Cu2LaNi [R3m]; r2SCAN; G-modulus: 28.0 GPa; E-modulus: 75.9 GPa; lateral contraction ratio ν: 0.36; crystallographic density Dx: 7.52 g/cm^3; bulk modulus: 88.1 GPa; universal elastic anisotropy (AU): 1.3
AlHf2Ru4Sc [R-3m]; r2SCAN; G-modulus: 85.0 GPa; E-modulus: 223 GPa; lateral contraction ratio ν: 0.31; crystallographic density Dx: 10.9 g/cm^3; bulk modulus: 195 GPa; universal elastic anisotropy (AU): 0.28
CaZrTi2O7 [P-1]; r2SCAN; G-modulus: 92.0 GPa; E-modulus: 235 GPa; lateral contraction ratio ν: 0.28; crystallographic density Dx: 4.44 g/cm^3; bulk modulus: 172 GPa; universal elastic anisotropy (AU): 0.16
Si [Ia-3]; r2SCAN; G-modulus: 74.1 GPa; E-modulus: 175 GPa; lateral contraction ratio ν: 0.18; crystallographic density Dx: 2.54 g/cm^3; bulk modulus: 91.8 GPa; universal elastic anisotropy (AU): 0.00 [measured: density 2.559 g/cm³ (Si-III (gamma), cubic, metastable, after pressure release), bulk modulus 117 GPa (Si-III (bc8), pressure derivative fixed at 5, compression); Si (Fd-3m): shear modulus 65 GPa (single crystal, approximate); Si (diamond, Fd-3m): Young's modulus 160 GPa, Poisson's ratio 0.22 (single crystal)]
C20H12FeN8Pd [P-1]; r2SCAN+rVV10; G-modulus: 12.7 GPa; E-modulus: 32.7 GPa; lateral contraction ratio ν: 0.28; crystallographic density Dx: 1.94 g/cm^3; bulk modulus: 16.4 GPa; universal elastic anisotropy (AU): 17
AlPtSr [Pbcm]; r2SCAN; G-modulus: 27.9 GPa; E-modulus: 73.7 GPa; lateral contraction ratio ν: 0.32; crystallographic density Dx: 7.48 g/cm^3; bulk modulus: 64.2 GPa; universal elastic anisotropy (AU): 1.3
In2Se [Cmcm]; r2SCAN+rVV10; G-modulus: 22.3 GPa; E-modulus: 56.8 GPa; lateral contraction ratio ν: 0.27; crystallographic density Dx: 6.52 g/cm^3; bulk modulus: 41.5 GPa; universal elastic anisotropy (AU): 2.2 [measured: In2Se (phase not stated): density 6.17 g/cm³]
Ga4Y3Zn7 [C2/m]; r2SCAN; G-modulus: 57.3 GPa; E-modulus: 141 GPa; lateral contraction ratio ν: 0.23; crystallographic density Dx: 6.72 g/cm^3; bulk modulus: 85.7 GPa; universal elastic anisotropy (AU): 0.68
Ca6O8Zr [Fm-3m]; r2SCAN; G-modulus: 73.3 GPa; E-modulus: 179 GPa; lateral contraction ratio ν: 0.22; crystallographic density Dx: 3.51 g/cm^3; bulk modulus: 108 GPa; universal elastic anisotropy (AU): 0.00
Cu8InMg3 [P3m1]; r2SCAN; G-modulus: 38.4 GPa; E-modulus: 103 GPa; lateral contraction ratio ν: 0.34; crystallographic density Dx: 6.83 g/cm^3; bulk modulus: 109 GPa; universal elastic anisotropy (AU): 0.20
Bi2CoHo6 [P-62m]; r2SCAN+rVV10; G-modulus: 30.3 GPa; E-modulus: 78.5 GPa; lateral contraction ratio ν: 0.29; crystallographic density Dx: 10.1 g/cm^3; bulk modulus: 63.5 GPa; universal elastic anisotropy (AU): 0.91
Ba4Pt2Au [I-42d]; r2SCAN; G-modulus: 12.3 GPa; E-modulus: 32.6 GPa; lateral contraction ratio ν: 0.33; crystallographic density Dx: 8.04 g/cm^3; bulk modulus: 31.7 GPa; universal elastic anisotropy (AU): 1.0